Calculated properties

diamond cubic Si, Ni at an interstitial site neighboring substitutional Se, charge 0, atom: Se with 4 Si at 2.48 to 2.65 Å, part of the defect / PBEsol ΔSCF on r²SCAN geometries (remark: such values missed their lab check, which had only other elements; one k-point can split like atoms by about 0.3 eV; less sure, as charge may have moved towards the hole) / core-level Se 3d binding-energy shift (relative to Se on Si's site at charge 0): -0.07 eV
Si2Cl6(ads) → 2 SiCl3(ads) on NiSi2(111) (Si-terminated) with a preadsorbed Cl coverage of 7.8 nm⁻², simulation cell of 1.15 nm² in the surface plane / RPBE//rev-vdW-DF2 (remark: only an estimate, as no saddle converged) / energy of the transition state relative to the gas-phase reactant: 2.90 eV
HfZrO4 (Pc), Y on Zr's site next to interstitial H, net spin 1 μB at charge +1 and 0 μB at charge 0, in a metastable form at charge 0 / DD-r²SCAN (remark: the same atoms are lower as another defect; from an extrapolated curve; such values missed their lab check) / relaxation energy (charge +1, from the geometry of charge 0): 1.13 eV / Huang Rhys factor (charge +1, from the geometry of charge 0): 34
amorphous In-Zn-O with In:Zn = 5:1, O atom (bonded to 4 In at 2.11 to 2.35 Å), defect-free, melt-quenched sample 3 / HSE06 on r²SCAN geometries (remark: such values missed their lab check; a learned potential made the glass) / quadrupole coupling C_Q of ¹⁷O: 2.99 MHz
baddeleyite (ZrO2), La-on-Zr substitution neighboring an Al-on-Zr substitution, charge -1, spin 1/2, about C1 symmetry, nucleus: Zr with 7 O at 2.08 to 2.22 Å, 3.1 Å from the atom with the most spin / r²SCAN on HSE06 geometries (remark: this charge is never the stable one; the isotropic part lacks core polarization; in a test radical the isotropic part was over 25% off the all-electron value) / axial ⁹¹Zr hyperfine coupling b (A∥ = a + 2b): 0.29 MHz
gaseous FeH(CO)3, name: tricarbonylhydridoiron / CCSD(T)//ωB97X-D3(BJ) (remark: not checked against measurements) / vertical ionization energy: 8.14 eV / vertical electron affinity: 1.14 eV
beta-Ga2O3 (C2/m, monoclinic), Cd-on-Ga substitution, 6-fold O-coordinated Ga site, mean distance 2.00 Å, total magnetic moment 2 μB for q = +1 and 1 μB for q = 0 / r²SCAN (remark: this method missed its lab check) / transition level above valence band (+1/0): 0.05 eV / transition level below conduction band (+1/0): 2.97 eV
isolated slab with 8 metal-atom layers built from bulk antipolar Pbca HfO2 in the (210) orientation, Miller indices referred to a 10.0 × 5.2 × 5.0 Å cell, 3 H2O adsorbed per 73 Å² surface cell on each side / one-shot HSE06 on r²SCAN+rVV10 orbitals and geometries (remark: this method missed its lab check; sensitive to the arrangement of H; the k-mesh can miss a band edge) / ionisation energy (from the bulk band edge, mean of both faces): 7.51 eV
rutile GeO2, migration of the Hf_Ge–V_Ge pair, path: the lowest for long-range travel along one line, charge -4 / r²SCAN (remark: not checked against measurements) / migration barrier: 3.32 eV
cubic InAl3P4 (P-43m, cubic), Si-on-P substitution, ordered phase of the alloy / HSE06 (remark: not checked against measurements) / zero phonon line (electron capture at charge 0): 1.72 eV / relaxation energy (electron capture at charge 0): 0.32 eV / mean phonon energy (electron capture at charge 0): 36 meV / lower bound on the Huang Rhys factor (electron capture at charge 0): 8.9 / classical barrier to nonradiative capture (electron capture at charge 0): 1.53 eV / emission peak if radiative (electron capture at charge 0): 1.40 eV
amorphous InGaZnO4 of low density (5.24 g/cm³), In atom (bonded to 6 O; 3.79 Å from the defect) at interstitial H (charge +1; as a hydroxyl; nearest metals Zn at 2.5 Å, In at 2.7 Å, Zn at 3.0 Å, Zn at 3.1 Å and Ga at 3.4 Å) / HSE06 on r²SCAN geometries (remark: such values missed their lab check, which had only other elements; a learned potential made the glass; includes a lasting rearrangement of the glass) / quadrupole coupling C_Q of ¹¹⁵In: -114 MHz
AlCl3 adsorbed on Al/Ni-terminated NiAl(110) precovered with 1.2 iPr-dad per nm², 1.64 nm² cell, iPr-dad: 1,4-diisopropyl-1,4-diazabutadiene / rev-vdW-DF2 / net Bader charge on the adsorbate: -0.32 e / work function change on adsorption: 0.52 eV / highest harmonic wavenumber of the adsorbate: 448 cm-1